Calculated properties

Crystal, Symmetry, Functional, Remark, Result
YNi2B2C, I4/mmm, PBEsol, -, "resistivity times mean free path, ρλ (along c) 11.81 10⁻¹⁶ Ω m²"
LaNi2PO, Cmcm, optPBE-vdW, -, density of states within about 0.2 eV of the Fermi level 0.502 states/eV per atom
RbCu3SSe, P3m1, LDA, -, formation energy -0.44 eV per atom
SnPbO3, R3, r²SCAN, doubtful: the cell and its end members may not have kept one structure, energy of mixing from Pb2O3 and Sn2O3 in the R-3 structure 1.424 meV/atom
SnSiS2Se2, C2, PET-OMat-S (machine-learned potential), -, lowest optical phonon at the zone centre (negative if imaginary) 47.94 cm⁻¹; mean lattice thermal conductivity at 300 K 2.601 W/(m K); mean lattice thermal conductivity at 300 K with a single isotope of each element 2.643 W/(m K)
In2Ga2AsP3, Pmm2, r²SCAN, -, formation energy -0.41 eV per atom
CdPbSeTe, P3m1, rVV10, -, lowest optical phonon at the zone centre (negative if imaginary) 10.19 cm⁻¹
In2B2AsP3, P3m1, LDA, -, density of states within about 0.2 eV of the Fermi level 0.337 states/eV per atom